At the BEEF-vdW against the same mixture relaxed again level, InLa3B (Pm-3m) (compare: mixture) shows a formation energy from competing phases (BEEF-vdW) of 197 meV per atom.

According to BEEF-vdW against the same mixture relaxed again, MoTaSi2N5 (P-6m2) (compare: mixture) has a formation energy from competing phases (BEEF-vdW) of 62 meV per atom.